Computed values

At the r2SCAN+rVV10 level, the etch step (*CH2)SiF(CH3)2 + HF(g) + H2O(g) → *CH3 + H2O(g) + SiF2(CH3)2(g) (HF breaking the last Si-C back bond, with H2O as the proton's relay) on low-cristobalite SiO2(101) carrying 4.9 single silanol (≡Si–OH) sites per nm² (simulation cell of 1.63 nm²) shows a lower bound on the imaginary frequency of the transition state of 668 cm⁻¹.